Computed values

## Si(001)-2×1 with adsorbed H on all spectator sites, band of the bend of GeH bonded to Ge and two Si (the higher in wavenumber of 2 such; one mode per cell) at the reacting site after the step H2O(g) → OH* + H* (at the two atoms of one dimer (bare Ge and bare Ge)), 2.4 nm² surface cell
PBEsol results
remark: not checked against measurements; the product may have lower forms; rough, from few k-points
sum of the two in-plane components of the infrared intensity per cell: 400 km/mol

## amorphous SiO2 with 4.1 OH per nm², band of the bend of SiH bonded to two Cl and O (the lower in wavenumber of 2 such; one mode per cell) at the reacting site after the step O-H* + SiHCl3 → O-SiHCl2* + HCl, 1.5 nm² cell
r²SCAN+rVV10 results
remark: not checked against measurements; one small patch, and a learned potential made the glass; the product may have lower forms
out-of-plane IR intensity per cell: 24 km/mol